Simulation summary

Calculations on TaRu₃ in Pm3̄m with PBEsol + spin-orbit coupling yield an electron phonon coupling lambda of 0.72, a three lowest branches share of lambda of 31 %, a superconducting temperature of 5.4 K, a superconducting temperature anisotropic of 5.9 K, a superconducting temperature by McMillan's formula of 5.7 K and a superconducting temperature by Allen and Dynes formula of 5.9 K. Calculations on Zr₆GaBi₂ in P6̄2m with PBEsol + spin-orbit coupling yield an electron phonon coupling lambda of 0.16, a three lowest branches share of lambda of 18 %, a superconducting temperature of 0.00 K, a superconducting temperature anisotropic of 0.00 K, a Sommerfeld coefficient with phonon enhancement of 8.2 mJ/(K² mol of formula units) and a states of both spins at Fermi level of 0.33 per eV per atom. Calculations on rock-salt ZrN in Fm-3m with r²SCAN yield an electron phonon coupling lambda of 0.84, a three lowest branches share of lambda of 68 %, a superconducting temperature of 14 K, a superconducting temperature anisotropic of 14 K, a superconducting temperature by McMillan's formula of 15 K and a superconducting temperature by Allen and Dynes formula of 15 K. In experiments on it, the electron–phonon coupling constant is 0.67 and the superconducting temperature is 9.45 K. With PBEsol + spin-orbit coupling, we obtain for Ba₂PtCu in R3m an electron phonon coupling lambda of 0.35, a three lowest branches share of lambda of 43 %, a superconducting temperature of 0.00 K, a superconducting temperature anisotropic of 0.00 K, a Sommerfeld coefficient with phonon enhancement of 13 mJ/(K² mol of formula units) and a states of both spins at Fermi level of 1.04 per eV per atom. Calculations on Y₆S₅ in C2/m with r²SCAN yield an electron phonon coupling lambda of 0.39, a three lowest branches share of lambda of 14 %, a superconducting temperature of 0.23 K, a superconducting temperature anisotropic of 0.26 K, a superconducting temperature by McMillan's formula of 0.26 K and a superconducting temperature by Allen and Dynes formula of 0.27 K. Calculations on La₄Pd₃Ag in Pmm2 with r²SCAN yield an electron phonon coupling lambda of 0.55, a three lowest branches share of lambda of 32 %, a superconducting temperature of 0.86 K, a superconducting temperature anisotropic of 0.92 K, a superconducting temperature by McMillan's formula of 0.98 K and a superconducting temperature by Allen and Dynes formula of 1.0 K. With r²SCAN, we obtain for HfZr3C4 in Pm-3m an electron phonon coupling lambda of 0.18, a three lowest branches share of lambda of 9 %, a superconducting temperature of 0.00 K, a superconducting temperature anisotropic of 0.00 K, a Sommerfeld coefficient with phonon enhancement of 2.6 mJ/(K² mol of formula units) and a states of both spins at Fermi level of 0.12 per eV per atom. With r²SCAN, we obtain for Y₄Ru₃Zn in P4/mmm an electron phonon coupling lambda of 0.23, a three lowest branches share of lambda of 22 %, a superconducting temperature of 0.00 K, a superconducting temperature anisotropic of 0.00 K, a Sommerfeld coefficient with phonon enhancement of 12 mJ/(K² mol of formula units) and a states of both spins at Fermi level of 0.52 per eV per atom.